Computed values

With PBEsol, we obtain for a neutral vanadium vacancy (Vac_V) (6-fold site) in V11W2 (#166) (52-atom cell) a mean density of states in a window of roughly ±0.4 eV centred on EF of 1.058 states/eV per atom.

Calculations on a neutral Mo vacancy (V_Mo) (site 2 of 2) in Mo2ZnO4 (#2) (42-atom cell) with BEEF-vdW yield a mean density of states in a window of roughly ±0.4 eV centred on EF of 0.280 states/eV per atom.

With r2SCAN+SOC, we obtain for a substitutional Pb impurity at the Ti site (Pb_Ti) in CaTi2O4 (#63) (1 in 12) a mean density of states in a window of roughly ±0.4 eV centred on EF of 0.413 states/eV per atom.

Calculations on a neutral Ti-on-Cu antisite (Ti_Cu) (next to 4 Co, 4 Cu and 6 Ti) in Ti4CoCu3 (#107) (32-atom cell) with rev-vdW-DF2 yield a mean density of states in a window of roughly ±0.4 eV centred on EF of 0.965 states/eV per atom.